Calculated properties

Calculations on HgZn$_{3}$S$_{4}$ (R3m, rhombohedral) with HSE06 (remark: doubtful: it includes the strain energy of another functional's geometry) yield a ΔH$_{f}$ of -0.7 eV atom⁻¹. With r²SCAN, we obtain for Pt3Au7 (Amm2) a ΔH$_{f}$ of 0.0 eV atom⁻¹. With r²SCAN, we obtain for IrInS4 (P2/m) a ΔH$_{f}$ of -0.5 eV atom⁻¹. With PET-OMat-S (machine-learned potential), we obtain for FeCo9Ni2 (P3m1) a ΔH$_{f}$ of 0.0 eV atom⁻¹. With RPA@r2SCAN, we obtain for Pd$_{2}$S (P6$_{3}$/mmc, hexagonal) a ΔH$_{f}$ of -0.2 eV atom⁻¹. Calculations on Li$_{2}$InGaSe$_{2}$Te$_{2}$ (P1, triclinic) with PBEsol yield a ΔH$_{f}$ of -0.7 eV atom⁻¹. With PBEsol, we obtain for ScMnCl$_{5}$ (C2/c, monoclinic) a ΔH$_{f}$ of -1.6 eV atom⁻¹. Calculations on Pb$_{2}$MgSnS$_{4}$ (Pmm2, orthorhombic) with PBEsol yield a ΔH$_{f}$ of -0.7 eV atom⁻¹. With HSE06, we obtain for MgHg3Se3Te (Amm2) a ΔH$_{f}$ of -0.5 eV atom⁻¹. With HSE06, we obtain for BaCaMg$_{4}$Sb$_{4}$ (Cmme, orthorhombic) a ΔH$_{f}$ of -0.8 eV atom⁻¹. With LDA, we obtain for Hf$_{2}$Ti$_{6}$SiGe$_{3}$ (C2, monoclinic) (remark: doubtful: it includes the strain energy of another functional's geometry) a ΔH$_{f}$ of -0.6 eV atom⁻¹. Calculations on Mg$_{3}$Sn$_{3}$Se$_{2}$Te$_{4}$ (C2/m, monoclinic) with r²SCAN yield a ΔH$_{f}$ of -0.7 eV atom⁻¹.